Simulation summary

We ran HSEsol on Nb4C2PS (space group P-6m2) and found that its calculated band gap Eg is 0.00 eV. We ran HSE06 hybrid DFT on ScRhZn4 (space group F-43m) and found that its cell volume per atom is 14.6 Å³/atom. When BSi2As (space group I-42d) is calculated with MACE-MPA-0 (machine-learned potential) (remark: without LO-TO splitting), the highest-frequency Γ mode without LO–TO splitting is 426 1/cm. We ran DFT-LDA on TaRu2Si (space group P4/mmm) (remark: without LO-TO splitting) and found that its highest-frequency Γ mode without LO–TO splitting is 365 1/cm. We ran DFT-LDA on Nb6RuIr (space group Pm-3) and found that its cell volume per atom is 16.2 Å³/atom. We ran r2SCAN meta-GGA on V4GeSn3 (space group Amm2) and found that its mass density is 6.773 g/cm^3, its mean nearest-neighbour distance is 2.476 Å, its length of lattice vector a is 4.112 Å, its cell length b is 6.474 Å and its mean bond length between the V site and its 4 nearest neighbours is 2.490 Å. We ran CAM-B3LYP on Cd2AsI (space group I-42d) (at 3 gigapascals) and found that its calculated band gap Eg is 3.95 eV. When ScZn2Ga (space group P4/mmm) is calculated with PET-OMat-S (machine-learned potential), the cell volume per atom is 16.9 Å³/atom.